surface reaction CH3CNC_ads → CH2CNC_ads + H_ads on single-crystal Ru(0001)
functional: rev-vdW-DF2
C-H separation at the saddle point for the dissociating bond: 1.57 Å
imaginary frequency of the transition state (magnitude, rigid slab): 891 1/cm
q_Bader(ads) at the TS: -0.91 e
ΔE_ZPE‡ for the forward reaction: -0.13 eV

the reaction CCHCHCHCCC* + O* → CCCHCHCCC* + OH* on Mo(110)
functional: rev-vdW-DF2
remark: the barrier may be far too high, as the path may not begin at the reactant's lowest pose
C-H separation at the saddle point for the dissociating bond: 1.61 Å
H–O distance in the transition state, forming bond: 1.35 Å
imaginary frequency of the transition state (magnitude, rigid slab): 1597 1/cm
q_Bader(ads) at the TS: -3.64 e
ΔE_ZPE‡ for the forward reaction: -0.15 eV

dissociation of adsorbed cyclo[CCCH2CHCHCCH2CH] into cyclo[CCCH2CHCHCCHCH]* and H* on Rh(111)
functional: rev-vdW-DF2
C-H separation at the saddle point for the dissociating bond: 1.49 Å
imaginary frequency of the transition state (magnitude, rigid slab): 876 1/cm
q_Bader(ads) at the TS: -0.57 e
ΔE_ZPE‡ for the forward reaction: -0.16 eV